Computed values

At the r²SCAN level, Pb$_3$SSnTe$_3$ (R3m) (uniaxial strain ∥ [0001]: -2%) shows a minimum optical phonon frequency ω$_{min}$ at the Γ point (imaginary modes negative) of -29.01 1/cm. According to MACE-MPA-0 (machine-learned potential), Au$_8$HfScZn$_2$ (P$\bar{1}$) has a minimum optical phonon frequency ω$_{min}$ at the Γ point (imaginary modes negative) of 40.73 1/cm.